Computed values

With rev-vdW-DF2, we obtain for a single Au adatom on clean ZrN(100) (remark: the same calculation in r2SCAN+rVV10 missed its lab check on barriers; the program warned about an electronic state) a ΔE_hop, easy direction of 0.068 eV.
Calculations on non-polar orthorhombic (Pbcn) HfO2 with Sr on 6.25% of the cation sites and W on 6.25% of the cation sites (stress-free, one quasi-random Hf28Sr2W2O64 cell) with r2SCAN+rVV10 yield an effective coordination number of strontium of 6.5, a mean bond length of strontium atoms of 2.417 angstrom, an effective coordination number of hafnium of 5.7, a mean bond length of hafnium atoms of 2.083 angstrom, an effective coordination number of tungsten of 5.4 and a mean bond length of tungsten atoms of 1.905 angstrom.
With harmonic transition-state theory on rev-vdW-DF2, we obtain for the reaction BOC(CH3)(CHC(CH3)(O))* → acac* + B* on Ir(100) (acac: acetylacetonate) (remark: this method missed its lab check on barriers; the barrier may be too low, as DFT didn't follow the whole path) a log10 of the forward rate constant in s⁻¹ at 200 °C of 0.5, a log10 of the forward rate constant in s⁻¹ at 300 °C of 2.8, a log10 of the forward rate constant in s⁻¹ at 400 °C of 4.5 and a log10 kb (s⁻¹ per site, unit coverages) at 300 °C of 4.4.
With r²SCAN, we obtain for ZnO (space group P63mc, No. 186) (wurtzite-type, uniaxial tension along [0001] superimposed on a constant 8 GPa hydrostatic pressure, other stresses relaxed, stress and strain excluding the hydrostatic preload) a ρv² of the slowest elastic wave at 22.5% elongation of 6.4 GPa.
With rev-vdW-DF2//r2SCAN+rVV10, we obtain for the reaction O-Ti(OiPr)3* + H2O → O-Ti(OH)(OiPr)2* + iPrOH (co-reactant's ligand exchange; following O-H* + Ti(OiPr)4 → O-Ti(OiPr)3* + iPrOH; the grafted Ti is bonded to two O and one OH of the surface) on amorphous Ta2O5 with an areal OH density of 4.7 groups/nm² (1.27 nm² slab cell) (remark: r2SCAN+rVV10 missed its lab check on barriers; one patch of a glass that a learned potential made; the barrier may be largely the molecule's release from another site; the path ends above the lowest product, and the step's own rise may be far lower) an Ea,overall incl. desorption (largest energy increase from any state to a later one) of 1.57 eV.
Calculations on Ga on Ge's site next to Si on Ge's site in rutile GeO2 (space group P42/mnm) (charge -1, C2v symmetry) with RPBE at r2SCAN's lattice yield an average Si–O bond length over 4 bonds to the defect Si of 1.778 angstrom.
Calculations on a pair made of antisite carbon on the silicon sublattice and an aluminum-for-silicon substitution in 4H-SiC (lowest-energy configuration for each charge state) with r²SCAN (remark: not checked against measurements) yield a relaxation volume ΔV_rel of the -1 charge state, Fermi energy at the valence band edge of -6.1 Å³, a charge-state -1 relaxation volume, Fermi level pinned to the conduction band edge of -6.5 Å³, a strain derivative of the defect formation energy, dE_f/dε, for biaxial tension in the (001) plane, q = -1, EF at the VBM of 184 meV/%, a minimum ∂E_form/∂ε over orientations, uniaxial tension along [100] with lateral relaxation, charge state -1, Fermi level at Ev of 61 meV/% and a strain coefficient of the formation energy (tension positive) for uniaxial loading along [100] with free lateral relaxation, most positive over orientations, charge -1, Fermi level at EV of 82 meV/%.
Calculations on the reaction H2O(g) → O(surface) + H2(g) on O-covered Ag(111) at a coverage of 3.5 O atoms/nm², starting from the clean surface (lateral cell area of 0.86 nm²) with rev-vdW-DF2//r2SCAN+rVV10 (remark: r2SCAN+rVV10 missed its lab check) yield a cumulative average reaction energy up to this coverage, starting from zero of 1.94 eV.
With LAK + Landauer transport, we obtain for Ni substituting for Cu at the (211) twin boundary in θ-CuAl2 (2.71 solute atoms per nm²) (remark: the same calculation in r2SCAN missed its lab check on pure metals' clean boundaries; may include another fault beside the boundary; may not be converged) a segregation-induced change in GB specific resistance of 0.027 fΩ m², an area-normalized resistance of 0.975 fΩ m², a R̄ of 47.6 % and a ballistic Landauer conductance per unit area of 0.4884 ×10¹⁵ S/m².
With RPBE on rescaled r2SCAN geometries, we obtain for a freestanding [111]-oriented nanowire, 0.65 nm in diameter, of TaN (space group Fm-3m, No. 225) (24 atoms per unit cell, composition Ta12N12, T = 300 K, transport along the wire axis) (remark: not checked against measurements; partly reconstructed from the ideal cut; functionals differ widely on its moments) a ballistic conductance at E − EF = -0.2 eV of 0.889 G₀, a ballistic conductance at E − EF = -0.1 eV of 0.339 G₀, a ballistic conductance at E − EF = +0.1 eV of 0.309 G₀ and a ballistic conductance at E − EF = +0.2 eV of 1.02 G₀.
Calculations on one impact of a neutral 50 eV Ar atom on (0001)-oriented beta-Si3N4 with 6.0 OH plus 6.0 NH per nm² of surface (impact along the surface normal, b = 1.51 Å relative to H 1.1 Å above the top and b = 0.44 Å relative to H 0.5 Å above the top, slab at 0 K, depths from the host's highest atom, sign negative above it) with r2SCAN molecular dynamics (remark: one trajectory, not a mean) yield an E_kin,proj(t = 0.8 fs) of 50.03 eV, an E_kin,proj(t = 5 fs) of 49.92 eV, an E_kin,proj(t = 9.2 fs) of 48.93 eV, an E_kin,proj(t = 13.4 fs) of 43.63 eV, an E_kin,proj(t = 18.4 fs) of 27.11 eV and an E_kin,proj(t = 24.9 fs) of 13.17 eV.
With HSE06 on r2SCAN geometries, we obtain for Cd-substituted AlAs (F-43m, 3.12% Cd occupancy on the Al site, 6.8×10²⁰ cm⁻³) (periodic charge-neutral doping, pristine r2SCAN lattice constants, SOC not included) (remark: this method missed its lab check) a calculated bandgap shift of the undoped host with the same number of holes and a uniform compensating background of 0.004 eV, a hole optical effective mass (undoped host, same hole concentration, jellium background) of 0.529 m0 and an unscreened plasma energy of the pristine host with as many holes and a uniform compensating background charge of 1.33 eV.
With HSE06, we obtain for a Si atom (bonded to 3 O at 1.54 to 1.56 Å; 2.0 Å from the defect's centre; 4.3 Å into the amorphous SiO2 from the interface at the N face (000-1) of GaN) at an O vacancy (charge +2; 4.1 Å into the amorphous SiO2 from the interface at the N face (000-1) of GaN) in a stack of GaN/SiO2 heterostructure formed on the polar surfaces of GaN (remark: one small model of the interface) a ground-state Si partial charge from intrinsic atomic orbitals of 1.90 e.
With LAK on r2SCAN geometries, we obtain for GaSb:Mg (F-43m, [Mg] = 1.1×10²¹ cm⁻³, 6.25% of the Ga sublattice) (periodically arranged neutral impurities, cell dimensions from r2SCAN+rVV10 for the undoped crystal, no spin-orbit interaction) (remark: not checked against measurements) a depth of EF below the valence-band edge for rigid undoped-host bands with the same hole count of 0.388 eV and a density of states at EF with the host bands unperturbed and EF shifted to give the same hole concentration of 4.7e+21 per eV per cm³.
With r2SCAN+rVV10, we obtain for CF2 adsorbed on a clean amorphous HfO2 surface (adsorbed without dissociation, 0.84/nm²) (remark: one small patch, and a learned potential made the glass; at best metastable, as a reacted form is lower in r2SCAN+rVV10) a total Bader charge summed over the adsorbate atoms, net of nuclear charge of -0.15 e and a change in vacuum level on adsorption of 0.31 eV.
Calculations on the reaction W-O + H2O → W-OH + H-O of one molecule with one W-O bond in glassy WO3 (with the unreacted molecule near a typical 1.83 Å bond between the W to be attacked (6 O neighbors) and the leaving O (2 W neighbors, bond angle 112°)) with r2SCAN+rVV10 (remark: a learned potential made the glass; other bonds change too; its cells are open ones, with large voids) yield a W···O separation of the attacked centre and the leaving atom of 1.82 angstrom, a distance from the molecule-derived O to the attacked W site of 3.68 angstrom, an O(molecule)–H(transferred) distance of 1.01 angstrom and an internuclear distance r from the migrating H to the leaving-group O of 4.50 angstrom.
Calculations on the reaction Si-O + H2 → Si-H + H-O of one molecule with one Si-O bond in glassy La2Si2O7 (one representative site: d(Si–O) = 1.63 Å, attacked Si neighbors 4 O, leaving O neighbors 1 Si + 2 La, ∠Si–O–X = 103°, 134° from this bond) with PBE0-D3(BJ) on r2SCAN+rVV10 geometries (remark: barely checked against measurements; a learned potential made the glass; other bonds change too; probably about 0.2 eV too low, to judge by coupled cluster on molecules; the search is unsure in glasses with a metal; the highest of 2 saddles) yield an energy of the transition state with respect to the separated reactants (free molecule and glass) of 2.40 eV.
Calculations on dissociation of adsorbed Al(iPr-amd)(CH3)2 into adsorbed Al(CH3)2 and adsorbed iPr-amd on Al-terminated Ni2Al3(10-11) (iPr-amd: N,N'-diisopropylacetamidinate) with rev-vdW-DF2 (remark: the saddle has no imaginary mode on a rigid slab; the barrier may be far too high, as the path may not begin at the reactant's lowest pose; the saddle is mainly another motion than the bond's breaking) yield an aluminum-nitrogen distance in the activated complex (bond being broken) of 2.25 angstrom and a ZPE correction to Ea,fwd of 0.02 eV.
Calculations on Ge–Se bond oxidation in GeH2(OH)-SeGeH3 (GeSe cluster model) by aqueous H2O2 (stepwise oxidative pathway, 1 M etchant, 3 added explicit waters) with ωB97M-V/SMD//B3LYP-D4 (remark: this method missed its lab check; probably too high, as this functional overestimates saddles with a long O-O bond) yield a Gibbs energy of TS1 with respect to the separated reactants at 25 °C, step with Se-O bond formation, O-O bond scission and 2 H transfers of 143.0 kJ mol⁻¹.
With DD-PBE0 on HSE06 geometries, we obtain for a pair made of an iron-for-gallium substitution and a fluorine-for-oxygen substitution in monoclinic Ga2O3 (charge 0, spin 2, on the O site with 3 Ga at a mean 1.91 Å and the Ga site with 6 O at a mean 2.00 Å, about C1 symmetry, nucleus: Ga with 4 O at 1.82 to 1.87 Å, 3.3 Å from the atom with the most spin) a ⁶⁹Ga nuclear quadrupole coupling eQV_zz/h of 18.0 MHz and a spin-up minus spin-down electron count in the atom's Voronoi cell of 0.004 electrons.
Calculations on La on Zr's site in a stack of amorphous ZrO2 between TiN(001) electrodes with 5.2 more O per nm² (2.7 Å from the outermost atomic plane of the electrode at interface 1, coordinated by 1 N and 6 O, 8.6×10¹³ cm⁻²) with HSE06 (remark: one site in one model; only its sign was checked against measurements) yield a ΔSBH for electrons (positive = increase in effective work function) of 0.06 eV.
Calculations on the insertion reaction AlH(CH3)2 + SiHCl → Al(SiH2Cl)(CH3)2 in the gas phase with r2SCAN-D4//ωB97X-D3(BJ) yield an enthalpy change from reactants to products at 298 K of -206.6 kJ mol⁻¹.
With r2SCAN+rVV10, we obtain for a top Cu atom (originally bonded to 3 O) carrying 1 acnac (the surface has 1 H on its O atoms; acnac = 4-iminopent-2-en-2-olate) on bare CuO(111) (1.39 nm² cell) (remark: r2SCAN+rVV10 distorts this crystal's cell) an atoms-in-molecules (AIM) Bader charge of Cu of 1.11 e, a combined Bader charge of the ligands of -0.56 e, an outward atomic displacement of Cu of 0.20 angstrom, a shortest copper–surface bond length of 1.93 angstrom and a number of surface atoms still bonded to the Cu atom of 3.
Calculations on an As vacancy with added 2 H near the interface of Al2O3 on cation-terminated In0.5Ga0.5As(001) (2.0 Å into the In0.5Ga0.5As from interface 1, the upper cation-terminated (001) face of In0.5Ga0.5As against Al2O3) with r²SCAN (remark: one site in one model; this method missed its lab check) yield an In–H interatomic distance, q = +1 of 1.778 angstrom, a harmonic-approximation In-H stretch wavenumber ν̃ at q = +1 of 1524 cm-1, a fundamental In-H stretch frequency (anharmonic), charge state +1 of 1480 cm-1, a harmonic In-D stretch wavenumber at charge state +1 of 1083 cm-1 and an anharmonic In–D stretching-mode wavenumber (q = +1) of 1058 cm-1.
Calculations on an In atom (with a share of the trapped electrons; neighbours O at 2.12, 2.15, 2.23 and 2.42 Å; nearest metal In at 2.95 Å; 1.82 Å from the defect) at an O vacancy with one H 3.4 Å away (charge -1; as H on metal; the missing O was bonded to 2 In, 1 Ga and 1 Zn; the metals nearest to the vacant site are In at 1.5 Å, In at 1.8 Å, In at 2.6 Å, In at 2.8 Å and Ga at 3.4 Å) in amorphous In-Ga-Zn-O (In:Ga:Zn = 2:3:1) with r²SCAN (remark: such values missed their lab check, which had only other elements; a learned potential made the glass; metals trap two of the electrons, and in HSE06 such forms are almost never as stable as charge +1) yield a quadrupole coupling constant C_Q of ¹¹⁵In of 237 MHz and an asymmetry parameter of the nuclear quadrupole interaction of 0.60.
Calculations on C2H4(ads) → 2 CH2(ads) on NiAl(100) with Al termination with rev-vdW-DF2 yield a C–C separation in the transition state of the bond undergoing scission of 2.31 angstrom, an imaginary frequency of the transition state (magnitude, rigid slab) of 404 cm-1, a net QTAIM charge on the adsorbate in the transition state of -1.97 e and a ZPE correction to Ea,fwd of -0.11 eV.
With PBE0-D3(BJ)/SMD//B3LYP-D4, we obtain for the aqueous cleavage of the Si-O bond of Si-OH at a bridgehead of the cage Si(OSiH2O)3SiH (a cluster model of SiO2) by acid hydrolysis with H3O⁺ (associative attack at 1 molar etchant, with 3 more water molecules included explicitly) (remark: this method missed its lab check; probably too high, as the hydronium must stay beside the bond) a ΔG‡(25 °C, largest rise from reactants or any earlier minimum) of 85.1 kJ mol⁻¹ and a log10 of the reaction rate per bond in 1/s from the Eyring equation at 25 °C with 1 M etchant of -2.1.
Calculations on the reaction Rh(acac)(cod)* + O* → Rh(cod)* + CH3C(O)2CHC(CH3)O* on Rh(111) precovered with 7.6 O per nm² (1.57 nm² cell, acac: acetylacetonate, cod: 1,5-cyclooctadiene) with rev-vdW-DF2 (remark: this method missed its lab check on clean surfaces' barriers; the layer rearranges into a higher form than its reference, and a lower one may exist; the layer has a lower arrangement that the search missed; the barrier may be too high, as the path starts above the reactants' lowest state; the search may have missed a lower arrangement of the layer; the barrier may be too low, as DFT didn't follow the whole path; DFT didn't follow the whole path) yield a transition-state energy relative to the separately adsorbed reactants of 1.74 eV.
With HISS, we obtain for a pair made of a vacancy on the germanium sublattice and a vacancy on the germanium sublattice in zinc blende Si0.5Ge0.5 (ordered compound, not a random alloy, M_tot(q = -1) = 1 μB, M_tot(q = -2) = 0 μB) (remark: the same atoms are lower as another defect; this method missed its lab check) a (−/2−) defect level above the top of the valence band of 0.87 eV and a (−/2−) defect level below the bottom of the conduction band of 0.48 eV.
With PBEsol, we obtain for the band of the antisymmetric W-O stretch of O bonded to Ga and W (mixed with the Ga-O stretch of O bonded to Ga and W; one mode per cell) at the reacting site after the step O-H* + O-WF5* → (O)2WF4* + HF (earlier: WF6 binds at O-H and loses F as HF) on a-InGaZnO4 with 6.9 surface OH sites per nm² (lateral cell size 1.2 nm²) (remark: one small patch, and a learned potential made the glass; the product may have lower forms) a mean internuclear distance r of the bonds taking part in the stretch of 1.820 angstrom.
Calculations on the reaction 21/4 ZrSi2(s) + ZrCpCl3(g) → 11/2 ZrSi(s) + 5 SiC(s) + 3/4 ZrCl4(g) + 5/2 H2(g) with optB88-vdW//rev-vdW-DF2 (remark: this method missed its lab check, putting depositions too far uphill) yield a ΔE_elec of reaction of -2.51 eV, a Gibbs free energy of reaction at 200 °C and 1 bar partial pressure of each gas of -3.87 eV, a Gibbs free energy of reaction at 300 °C and 1 bar partial pressure of each gas of -4.03 eV and a Gibbs free energy of reaction at 400 °C and 1 bar partial pressure of each gas of -4.20 eV.
Calculations on a pair made of a silicon-for-aluminum substitution and a carbon-for-aluminum substitution in sapphire (Al2O3) (lowest-energy configuration for each charge state) with HSE06 (remark: the supercell may bias an open shell's anisotropy; a charge isn't stable at this strain; not checked against measurements) yield a Fermi level above EV at which the stable charge state changes between +1 and 0, with +2% biaxial strain in the (001) plane of 4.395 eV.